aqueous MoO2(OH)-OMoO2OH + OH⁻ reaction (Mo–O cleavage, MoO3 cluster model), +1 explicit H2O, [etchant] = 1 M, hydrolytic route; ωB97M-V/SMD//B3LYP-D4 (remark: this method missed its lab check; the metal has fewer neighbors than in many solids, so may react far more easily than its film; the metal may hold too few waters; with so few waters the barrier may be far off; ωB97M-V's barriers on metals are below measured ones; forms with a further bridge, which can be much lower, were left out); gas-phase electronic part of the Gibbs energy barrier at 25 °C: 5.1 kJ/mol; continuum solvation part of the Gibbs energy barrier at 25 °C: 19.9 kJ/mol; zero-point part of the Gibbs energy barrier at 25 °C: -11.1 kJ/mol; thermal enthalpy part of the Gibbs energy barrier at 25 °C: 1.8 kJ/mol; entropic (-TΔS) part of the Gibbs energy barrier at 25 °C: -4.1 kJ/mol